DFT results

Formula	Symmetry	System	Theory	Remark	Result
thiospinel CuV2S4	-	-	r2SCAN meta-GGA	-	maximum atomic magnetic moment μ_max 1.47 Bohr magnetons; saturation magnetisation μ_0M_s 0.29 T; unsigned degree of spin polarisation at E_F 99 %; magnetic energy difference ΔE = E_other − E_FM (lowest-energy other order) 13 meV per magnetic atom
Sr6BiO8	Fm-3m	-	r2SCAN meta-GGA	the magnetic order is undecided	magnetization M 0.04 μB per atom
PuGa5	Immm	-	r2SCAN meta-GGA	-	mass per unit volume 8.60 g/cm³; E_compound − E_competing phases 44 meV atom⁻¹; cohesive energy E_c 3.20 eV per atom; total density of states (TDOS) at E_F 0.46 per eV per atom
Sn2O3 (ditin trioxide)	P2_1/c	-	HSE06 hybrid DFT	-	magnetization M 0.00 μB per atom
Zr5Co4Ni	P4/mmm	(001) facet	r2SCAN meta-GGA	-	surface energy σ 2.10 J/m^2
SbSiTe3	R-3	-	derived from diffusion Monte Carlo on cohesion (with LDA's fixed nodes) and from the RPA on formation and cohesion (on r2SCAN's orbitals)	-	RPA underestimation of the cohesive energy 0.12 eV per atom
PrMnCoSi2	I-4m2	(105) surface	r2SCAN meta-GGA	-	surface energy σ 1.59 J/m^2
B2 HfCo	Pm-3m	-	r2SCAN meta-GGA	-	maximum atomic magnetic moment μ_max 1.44 Bohr magnetons; saturation magnetisation μ_0M_s 0.35 T; unsigned degree of spin polarisation at E_F 63 %; magnetic energy difference ΔE = E_other − E_FM (lowest-energy other order) 34 meV per magnetic atom
BaCa2Cl6	P-31m	-	r2SCAN meta-GGA	-	bulk modulus 26 GPa
Rh3In2Sn2	C2/m	-	r2SCAN meta-GGA	-	bulk modulus 99 GPa
Fe3Co4Si	I4/mmm	(114) facet	r2SCAN meta-GGA	-	vacuum work function 4.85 eV
Zr5CrSb2	I4/mcm	-	r2SCAN meta-GGA	-	magnetization M 0.00 μB per atom